First-principles data

diamond cubic elemental silicon in Fd-3m, #227, substitutional Y atom, relaxed off-site Y configuration, -1 charge state; r2SCAN + T-matrix (remark: not checked against measurements; rough, as an atom is too loosely held to be harmonic); first (lowest) phonon-scattering resonance frequency, from phase shifts, whether sharp or broad: 1.1 THz
α-cristobalite SiO2(101) surface with 4.9 single silanol groups per nm², band of the skeletal bend at CH bonded to two C and O (mixed with the skeletal bend at Hf bonded to five O; rock of CH3 bonded to C; the higher in wavenumber of 2 such; 4 modes per cell) at the reacting site after the step O-H* + Hf(OiPr)4 → O-Hf(OiPr)3* + iPrOH, in-plane cell area of 1.6 nm²; r2SCAN+rVV10 (remark: such values missed their lab check in r2SCAN+rVV10; the product may have lower forms); lowest harmonic normal-mode frequency within the band: 438 cm^-1; harmonic frequency ω of the band's highest-frequency mode: 481 cm^-1; harmonic infrared absorption frequency for surface-normal polarisation: 470 cm^-1; harmonic IR band position for light polarized parallel to the surface: 464 cm^-1
beta-gallia, Li–Si defect pair (Li_{Ga}–Si_{Ga}), charge 0, spin 1/2, on the Ga site with 4 O at a mean 1.84 Å and the Ga site with 4 O at a mean 1.84 Å, about C1 symmetry, nucleus: Ga with 4 O at 1.83 to 1.86 Å, 3.3 Å from the atom with the most spin; HSE; CQ(⁶⁹Ga): 16.5 MHz; asymmetry parameter η: 0.67; Voronoi spin population of the atom: -0.002 electrons; s-projected spin magnetization within the atom's PAW sphere: -0.001 electrons; net p-electron spin within the atom's projector augmented-wave sphere: -0.001 electrons; integrated d spin density inside the atomic PAW sphere: 0.001 electrons
β-Si3N4(0001) functionalized with NH2 at 6.0/nm² and NH at 6.0/nm², band of the Mo-N stretch of N bonded to Mo and Si (mixed with the Si-N stretch of N bonded to Mo and Si; twist of NH2 bonded to two Si; one mode per cell) at the reacting site before the step N-MoF5* + N2H4 → N-MoF4(NHNH2)* + HF (earlier: MoF6 binds at N-H and loses F as HF; one surface proton had also moved), in-plane cell area of 1.5 nm²; r2SCAN+rVV10; mean bond distance of the stretching bonds: 1.768 Å; longitudinal interatomic force constant (Cartesian IFC) of the bond: 31.6 eV/Å²; band composition (share of the assigned motion): 36 %
bond scission in CH3CH2C* yielding CH3CHC* + H* on Si-terminated HfSi(210) (axes chosen so that b < c < a); harmonic transition-state theory on rev-vdW-DF2 (remark: this method missed its lab check on barriers); 200 °C forward rate constant, log10(k/s⁻¹): 8.4; 300 °C forward rate constant, log10(k/s⁻¹): 9.2; 400 °C forward rate constant, log10(k/s⁻¹): 9.7; log10(k_rev/s⁻¹) at 300 °C, per site at unit coverages: 9.3
hydrolysis of Si(GeH3)3–OH (a cluster mimicking SiGe) at the Si–O bond promoted by H3PO4(aq), associative pathway, 3 additional explicit waters, etchant concentration 1 mol/L; LC-ωPBE-D3(BJ)/SMD//B3LYP-D4 (remark: this method missed its lab check); Gibbs energy of activation at 25 °C taken as the largest increase from the reactants or any preceding minimum: 73.5 kJ/mol; log₁₀(k_TST/s⁻¹) per bond (25 °C, [etchant] = 1 M): -0.1
a-InGaZnO4, reaction Ga-O + HBr → Ga-Br + H-O of one molecule with one Ga-O bond, at a 1.84 Å scissile bond chosen as representative, where the attacked gallium has 4 O ligands and the leaving oxygen binds 2 Ga and 1 Zn at 118° and 122° to the bond; PBE0-D3(BJ) on r2SCAN+rVV10 geometries (remark: the same calculation in r2SCAN+rVV10 missed its lab check on reaction energies; a learned potential made the glass; other bonds change too; the search is unsure in glasses with a metal; the molecule falls apart with no barrier; the attacked bond doesn't fully break; includes a lasting rearrangement of the glass); energy change on reaction, starting from the free gas and the gas-free glass (negative when favoured): 1.62 eV
bare monoclinic-phase ZrO2 (-111) substrate, O atom (bonded to C, and to Zr of the surface; O-C 1.19 Å, O-surface Zr 2.37 Å) of intact adsorbed CoCp(CO)2, at a coverage of 0.75/nm²; r2SCAN+rVV10; height z (z = 0 at the top heavy atom of the adsorbate-free surface): 0.8 Å